Simulation summary

At the HSE06 on r2SCAN geometries level, rhombohedral germanium telluride (GeTe) (space group R3m) (polar rhombohedral, shear system (01-1-1)[10-11], other five stress components relaxed) (remark: on a coarse k-mesh that may miss the band edges) shows a band-gap energy at the highest point of the r2SCAN stress–strain curve of 1.01 eV. At the r²SCAN level, cleavage along a (10-10) plane decorated with Fe interstitials in hexagonal aluminum nitride (AlN) (space group P63mc) (WZ phase, Fe coverage of the plane 1.62 nm⁻² = 1 per 4 primitive surface cells, cell charge q = 0, interlayer distance at the cut 1.79 Å, both surfaces Al–N terminated) (remark: on a k-mesh that may miss the band edges) shows a calculated band gap at a rigid opening of 0.25 Å of 1.49 eV, a calculated band gap at a rigid opening of 0.45 Å of 1.30 eV, a calculated band gap at a rigid opening of 0.65 Å of 1.13 eV, a calculated band gap at a rigid opening of 0.9 Å of 0.94 eV, a calculated band gap at a rigid opening of 1.4 Å of 0.68 eV and a calculated band gap at a rigid opening of 2.2 Å of 0.35 eV. At the r²SCAN level, SiC (space group F-43m) (under a constant hydrostatic tension of 2 GPa, in tension along [100], other stresses relaxed, stress and strain counted from the hydrostatic state) (remark: on a k-mesh that may miss the band edges) shows a calculated bandgap under a tensile strain of 0% of 1.73 eV, a calculated bandgap under a tensile strain of 1% of 1.66 eV, a calculated bandgap under a tensile strain of 2.5% of 1.57 eV, a calculated bandgap under a tensile strain of 5% of 1.43 eV, a calculated bandgap under a tensile strain of 7.5% of 1.28 eV and a calculated bandgap under a tensile strain of 10% of 1.14 eV.